According to r2SCAN, N substituting for O (N(O)) in ferroelectric orthorhombic hafnium oxide (oxygen site having 3 hafnium neighbours, mean distance 2.10 Å, excess of spin-up over spin-down worth 0 μB at charge +3 and 1 μB at charge +2) (remark: it has rearranged away from the named sites; the carrier changes its orbital on the way; one vibration describes it poorly; such barriers missed their lab check, and real ones can be far lower) has a classical capture barrier from the configuration-coordinate curves (hole capture at charge +2) of 0.49 eV. At the DD-r2SCAN level, Cu substituting for Si (Cu(Si)) in 3C-silicon carbide (spin magnetic moments of 3 and 2 μB in charge states 0 and -1, respectively) (remark: the spin is unsure; the carrier changes its orbital on the way; from an extrapolated curve; such barriers missed their lab check, and real ones can be far lower) shows a classical capture barrier from the configuration-coordinate curves (electron capture at charge 0) of 0.58 eV and a classical capture barrier from the configuration-coordinate curves (hole capture at charge -1) of 1.59 eV. According to DD-r2SCAN, As on O's site in monoclinic ZrO2 [P21/c] (on the O site with 3 Zr neighbours at a mean 2.09 Å, net spin 1 μB at charge +6 and 0 μB at charge +5, in a metastable form at charge +5) (remark: it has rearranged away from the named sites; one charge is never the lowest (negative U); an unsure charge correction; such barriers missed their lab check, and real ones can be far lower) has a classical capture barrier from the configuration-coordinate curves (electron capture at charge +6) of 2.13 eV and a Marcus capture barrier (electron capture at charge +6) of 1.57 eV. At the r2SCAN level, Sr substituting for Hf (Sr(Hf)) in ordered Hf0.5Zr0.5O2 [#7] (spin magnetic moments of 1 and 0 μB in charge states -1 and -2, respectively) (remark: one charge is never the lowest (negative U); the host also self-traps holes; from an extrapolated curve; such barriers missed their lab check, and real ones can be far lower) shows a classical capture barrier from the configuration-coordinate curves (hole capture at charge -2) of 0.09 eV and a Marcus capture barrier (hole capture at charge -2) of 0.13 eV.